diamond cubic Si (Fd-3m), Mo on Si's site, charge -1, spin 1/2, about D2d symmetry, nucleus: Si with 3 Si at 2.35 to 2.36 Å and 1 Mo at 2.41 Å, 2.41 Å from the atom with the most spin, mean of 4 alike | HSE06 (remark: the isotropic part lacks core polarization) | ²⁹Si A-tensor principal component of least magnitude 43.9 MHz | median-magnitude eigenvalue of A(²⁹Si) 44.5 MHz | largest-magnitude principal value of the ²⁹Si hyperfine tensor 48.5 MHz